crystal & symmetry & theory & result \\
\hline
SrMnFeAs2 & I-4m2 & DFT (r2SCAN) & As 4p electron count per atom (filled states) 4.4; normalized first moment of the occupied As 4p projected density of states about EF -3.20 eV \\
SrCeGe2O7 & C2 & DFT (r2SCAN) & Ge 4p electron count per atom (filled states) 1.0; occupied Ge 4p band center relative to the valence band maximum -3.26 eV; O 2p electron count per atom (filled states) 4.9; occupied O 2p band center relative to the valence band maximum -1.55 eV \\